First-principles data

When one Xe atom in amorphous SiO2 of ordinary density, built by bond switching (at one cell's bottleneck, in a ring of 7 Si and 7 O atoms, centred 2.19 Å from the nearest atom of the undisturbed glass, closest contact Xe to O 2.77 Å) is calculated with PBE0-D3(BJ) on r2SCAN+rVV10 geometries (remark: not checked against measurements; the glass is a bond-switching model), the gas permeation barrier, taken as the maximum insertion energy along the easiest path through the glass with respect to the free gas is 3.11 eV and the ETS − E_min for diffusion (TS: highest point of the easiest path through the glass, min: lowest-energy site) is 3.49 eV. We ran r2SCAN+rVV10 on one HF molecule in GeSe2 in non-crystalline form (closest guest–host pair H···Se at 2.05 Å, in one cell's bottleneck centred 2.07 Å from the nearest atom of the glass without the guest) (remark: not checked against measurements; a learned potential made the glass; a lower path may be missing) and found that its gas permeation barrier, taken as the maximum insertion energy along the easiest path through the glass with respect to the free gas is 0.15 eV, its ETS − E_min for diffusion (TS: highest point of the easiest path through the glass, min: lowest-energy site) is 0.62 eV and its change in the permeation barrier due to zero-point motion is 0.04 eV. When one N2 molecule in Hf2Si2O5N2 in non-crystalline form (at one cell's bottleneck, in a ring of 2 Hf, 4 Si, 2 N and 4 O atoms, centred 1.79 Å from the nearest atom of the undisturbed glass, closest contact N to O 2.28 Å) is calculated with PBE0-D3(BJ) on r2SCAN+rVV10 geometries (remark: not checked against measurements; a learned potential made the glass; for the intact gas, which may also react with the glass), the gas permeation barrier, taken as the maximum insertion energy along the easiest path through the glass with respect to the free gas is 2.87 eV and the ETS − E_min for diffusion (TS: highest point of the easiest path through the glass, min: lowest-energy site) is 2.72 eV. We ran r2SCAN+rVV10 on one H2O molecule in amorphous GeSe (at one cell's bottleneck, centred 1.66 Å from the nearest atom of the undisturbed glass, closest contact H to Se 2.19 Å) (remark: not checked against measurements; a learned potential made the glass; a lower path may be missing) and found that its gas permeation barrier, taken as the maximum insertion energy along the easiest path through the glass with respect to the free gas is 0.79 eV, its ETS − E_min for diffusion (TS: highest point of the easiest path through the glass, min: lowest-energy site) is 1.34 eV and its change in the permeation barrier due to zero-point motion is 0.06 eV.